Simulation summary

CsLaTe2 (R3m) by DFT-LDA → electron effective mass 0.66 m_0
ZrSn2Se6 (C2/m) by r2SCAN+D3(BJ)-ATM+SOC → formation energy from the elements -0.77 eV/atom
TaTiN₂ (Cmc2₁, orthorhombic), keeping the TaWN₂ lattice by r2SCAN+SOC → density of states within about 0.2 eV of the Fermi energy 0.645 states/eV per atom
LaNi₅Al₂ (I4/mmm, tetragonal) by PET-OMat-S (machine-learned potential) → G_Hill 38.73 GPa, Young's modulus (Voigt–Reuss–Hill average) 104.6 GPa, elastic stiffness coefficient c11 187.4 GPa, elastic stiffness coefficient c12 65.06 GPa, elastic stiffness coefficient c13 97.31 GPa, elastic stiffness coefficient c33 158.9 GPa